Computed values

r2SCAN meta-GGA predicts that HfNi5B2 (Immm) has an interband imaginary permittivity ε″ at 0.5 eV of 63, an interband imaginary permittivity ε″ at 0.75 eV of 61, an interband imaginary permittivity ε″ at 1 eV of 63, an interband imaginary permittivity ε″ at 1.25 eV of 41, an interband imaginary permittivity ε″ at 1.5 eV of 35 and an interband imaginary permittivity ε″ at 2 eV of 24.

r2SCAN meta-GGA predicts that SrCu3Sn2 (C2/m) has an interband imaginary permittivity ε″ at 3 eV of 12 and an interband imaginary permittivity ε″ at 5 eV of 5.8.

r2SCAN meta-GGA gives Sr2GeN2 (Cmce) an interband imaginary permittivity ε″ at 3 eV of 4.5 and an interband imaginary permittivity ε″ at 5 eV of 4.6.

r2SCAN meta-GGA predicts that Pd2PtGa (Fmmm) has an interband imaginary permittivity ε″ at 0.5 eV of 52, an interband imaginary permittivity ε″ at 0.75 eV of 39, an interband imaginary permittivity ε″ at 1 eV of 32, an interband imaginary permittivity ε″ at 1.25 eV of 34, an interband imaginary permittivity ε″ at 1.5 eV of 31 and an interband imaginary permittivity ε″ at 2 eV of 30.

r2SCAN meta-GGA gives La2CoGa10 (I4/mmm) an interband imaginary permittivity ε″ at 0.5 eV of 89, an interband imaginary permittivity ε″ at 0.75 eV of 45, an interband imaginary permittivity ε″ at 1 eV of 32, an interband imaginary permittivity ε″ at 1.25 eV of 29, an interband imaginary permittivity ε″ at 1.5 eV of 35 and an interband imaginary permittivity ε″ at 2 eV of 31.

r2SCAN meta-GGA gives Ag4AuF (P4/mmm) an interband imaginary permittivity ε″ at 0.5 eV of 5.3, an interband imaginary permittivity ε″ at 0.75 eV of 3.5, an interband imaginary permittivity ε″ at 1 eV of 4.0, an interband imaginary permittivity ε″ at 1.25 eV of 16, an interband imaginary permittivity ε″ at 1.5 eV of 11 and an interband imaginary permittivity ε″ at 2 eV of 13.

r2SCAN meta-GGA predicts that CaLaPt2Zn2 (P-3m1) has an interband imaginary permittivity ε″ at 0.5 eV of 50, an interband imaginary permittivity ε″ at 0.75 eV of 30, an interband imaginary permittivity ε″ at 1 eV of 29, an interband imaginary permittivity ε″ at 1.25 eV of 26, an interband imaginary permittivity ε″ at 1.5 eV of 22 and an interband imaginary permittivity ε″ at 2 eV of 12.

r2SCAN meta-GGA predicts that Mg2Ir2Ga (P4/mbm) has an interband imaginary permittivity ε″ at 3 eV of 11 and an interband imaginary permittivity ε″ at 5 eV of 9.2.

r2SCAN meta-GGA gives YSc2Cu3 (P4/mmm) an interband imaginary permittivity ε″ at 3 eV of 7.7 and an interband imaginary permittivity ε″ at 5 eV of 8.5.

r2SCAN meta-GGA gives Ti4Mo3Pt (Pmmm) an interband imaginary permittivity ε″ at 0.5 eV of 105, an interband imaginary permittivity ε″ at 0.75 eV of 54, an interband imaginary permittivity ε″ at 1 eV of 41, an interband imaginary permittivity ε″ at 1.25 eV of 30, an interband imaginary permittivity ε″ at 1.5 eV of 26 and an interband imaginary permittivity ε″ at 2 eV of 22.

r2SCAN+rVV10 gives HgSe (Pmmn) an interband imaginary permittivity ε″ at 0.5 eV of 2.4, an interband imaginary permittivity ε″ at 0.75 eV of 2.7, an interband imaginary permittivity ε″ at 1 eV of 2.9, an interband imaginary permittivity ε″ at 1.25 eV of 3.3, an interband imaginary permittivity ε″ at 1.5 eV of 4.3 and an interband imaginary permittivity ε″ at 2 eV of 9.7.

r2SCAN+rVV10 gives Ga4BiAs3 (P-43m) an interband imaginary permittivity ε″ at 0.5 eV of 2.4, an interband imaginary permittivity ε″ at 0.75 eV of 2.2, an interband imaginary permittivity ε″ at 1 eV of 2.0, an interband imaginary permittivity ε″ at 1.25 eV of 2.3, an interband imaginary permittivity ε″ at 1.5 eV of 4.5 and an interband imaginary permittivity ε″ at 2 eV of 10.

r2SCAN meta-GGA gives Ta3Al5 (Cmmm) an interband imaginary permittivity ε″ at 3 eV of 17 and an interband imaginary permittivity ε″ at 5 eV of 11.

r2SCAN meta-GGA predicts that Y4Ni3Al (Pmm2) has an interband imaginary permittivity ε″ at 3 eV of 9.6 and an interband imaginary permittivity ε″ at 5 eV of 4.9.

r2SCAN meta-GGA predicts that Rh2Al (Pnma) has an interband imaginary permittivity ε″ at 3 eV of 14 and an interband imaginary permittivity ε″ at 5 eV of 5.5.

r2SCAN meta-GGA predicts that WNiPt (Imm2) has an interband imaginary permittivity ε″ at 3 eV of 26 and an interband imaginary permittivity ε″ at 5 eV of 9.4.